First-principles data

Task: estimate the r2SCAN result for Ta2FeB2 (Immm).
Answer: mean net atomic charge of Ta from Bader analysis 1.25 e, mean net atomic charge of Fe from Bader analysis -0.17 e and mean net atomic charge of B from Bader analysis -1.17 e

Task: estimate the r2SCAN result for SrCa5Ga6 (Cmmm).
Answer: spectral extent of optical hyperbolicity 0.00 eV and average interband ε₂ between 800 and 2500 nm 25

Q: What does r2SCAN give for FeRh4Zn2Sn (P4/mmm) (remark: metallic, and in good metals electrons carry most of the heat)?
A: The bulk-to-shear modulus ratio is 2.18, the longitudinal sound velocity v_L is 5.54 km s⁻¹, the v_t is 2.95 km s⁻¹, the average acoustic velocity is 3.30 km s⁻¹, the Debye temperature θ_D is 407 K and the glass limit of κ_lat is 1.1 W m⁻¹ K⁻¹.

Q: What does r2SCAN give for Cs7Ca4(N3)15 (P-1)?
A: The [111] hole mass is 7.0 m_e and the hole effective mass at 8° from [01−1] is 47 m_e.

Task: estimate the r2SCAN+rVV10 shifted to the HSE06 gap result for Cs3OBr (P63/mmc).
Answer: direct absorption onset at α = 1 μm⁻¹ 3.23 eV, calculated absorption onset energy minus bandgap 0.22 eV, direct absorption onset at α = 10 μm⁻¹ 4.29 eV, α_dir(589 nm) 0.00 per μm and photovoltaic efficiency limit of a 0.5 μm film from direct optical transitions 2.5 %

Q: What does r2SCAN+rVV10 give for C9H10EuN3O9 (P-1)?
A: The 44 component of the elastic stiffness tensor in Voigt notation is 12.1 GPa, the 55 component of the elastic stiffness tensor in Voigt notation is 13.5 GPa, the 66 component of the elastic stiffness tensor in Voigt notation is 17.1 GPa, the 14 component of the elastic stiffness tensor in Voigt notation is 4.1 GPa, the 15 component of the elastic stiffness tensor in Voigt notation is -7.5 GPa and the 16 component of the elastic stiffness tensor in Voigt notation is 13.2 GPa.

Task: estimate the r2SCAN+rVV10 shifted to the HSE06 gap result for C6H6O6U (Pnnm).
Answer: static refractive index n(0) 1.74, high-frequency relative permittivity 3.04, n at 589 nm 1.78, optical anisotropy Δn in the long-wavelength limit 0.154, birefringence at 589 nm 0.188 and Abbe no. 26

Q: What does r2SCAN give for LaZn3Ga2 (C2/m)?
A: The imaginary dielectric function ε_2 (interband only) at 0.5 eV is 47, the imaginary dielectric function ε_2 (interband only) at 0.75 eV is 41, the imaginary dielectric function ε_2 (interband only) at 1 eV is 36, the imaginary dielectric function ε_2 (interband only) at 1.25 eV is 34, the imaginary dielectric function ε_2 (interband only) at 1.5 eV is 35 and the imaginary dielectric function ε_2 (interband only) at 2 eV is 29.